Simulation summary

With r2SCAN+rVV10, we obtain for atomic N adsorbed on α-cristobalite SiO2(101) with 4.9 single silanols per nm² (coverage 0.61 per nm², reacted: NH (with H from the surface, on O)) (remark: this method missed its lab check; other products may be lower) a reactive adsorption energy from the gas (negative if exothermic) of -1.73 eV.
With RPBE-D3//r2SCAN+rVV10, we obtain for Sn(NMe2)4 adsorbed on bare Si(100), with buckled dimers (p(2×2)) (coverage 0.85 per nm², reacted: split into SnC6H18N3 (on Si) and C2H6N (on Si), 1 Sn-N bond opened) (remark: the same calculation in r2SCAN+rVV10 missed its lab check; other products may be lower) a reactive adsorption energy from the gas (negative if exothermic) of -5.40 eV.